Within r²SCAN, a neutral Ca-on-Pb antisite (CaPb) in orthorhombic CaPbHf2O6 (Imm2) (40-atom supercell, referenced to the pure elements) is found to have a defect formation energy of -4.4 eV.
Within r²SCAN, a neutral F vacancy in CsHgAlF6 (P312) (27-atom cell, from the pure elements) is found to have a defect formation energy of 3.8 eV.
Within PBEsol, a neutral Pd-on-Pt antisite (PdPt) (site 5 of 5) in tetragonal RuPt14Pd (P4/mmm) (32-atom supercell, referenced to the pure elements) is found to have a defect formation energy of 0.0 eV.
A neutral Sc vacancy (VSc) in tetragonal MgSc2InN (P4/mmm) (30-atom supercell, referenced to the pure elements) was studied in PET-OMat-S (machine-learned potential), where its defect formation energy equals 2.9 eV.
A neutral P-on-Ga antisite (site 3 of 7) in Ga7AlP7As (Cm) (32-atom cell, from the pure elements) was studied in AM05 (remark: doubtful: it includes the strain energy of another functional's geometry), where its defect formation energy equals 2.5 eV.
A neutral Zr vacancy (VZr) (site 1 of 2) in tetragonal Zr6Pb2O (P4/mnc) (36-atom supercell, referenced to the pure elements) was studied in r2SCAN+rVV10, where its defect formation energy equals 1.5 eV.
A neutral La-on-Hg antisite (LaHg) in cubic LaHg2Tl (Fm-3m) (32-atom supercell, referenced to the pure elements) was studied in r²SCAN, where its defect formation energy equals 0.9 eV.
Within r²SCAN, a neutral Al vacancy (VAl) (next to 5 Al, 4 Rh, 4 Ru and 1 Ta) in tetragonal TaRu2RhAl2 (P4mm) (48-atom supercell, referenced to the pure elements) (remark: doubtful) is found to have a defect formation energy of 3.9 eV.
A neutral As vacancy (VAs) (site 3 of 4) in monoclinic In3Ga2As4Sb (Cm) (30-atom supercell, referenced to the pure elements) was studied in LDA (remark: doubtful: it includes the strain energy of another functional's geometry), where its defect formation energy equals 2.8 eV.
Within MACE-MPA-0 (machine-learned potential), a neutral Se vacancy (6-fold site) in a sheet of Bi2SSe2 (35-atom cell, from the pure elements) is found to have a defect formation energy of 1.8 eV.
A neutral Mo-on-Te antisite in Mo2S3Te (Pmc21) (24-atom cell, from the pure elements) was studied in r²SCAN (remark: doubtful: it includes the strain energy of another functional's geometry), where its defect formation energy equals 3.6 eV.
Within HSE06, a neutral interstitial Li atom (Li_i) in monoclinic KTO (C2/m) (30-atom supercell, referenced to the pure elements) is found to have a defect formation energy of 0.6 eV.